{"compound": "Zn2SnSiO6", "space_group": "R3", "method": "HSE06@PBE", "computed band gap E_g [eV]": 3.97}
{"compound": "Zn4Se2TeS", "space_group": "Pm", "system": "(1,1) superlattice", "method": "WC", "CBM effective mass [m_e]": 0.11}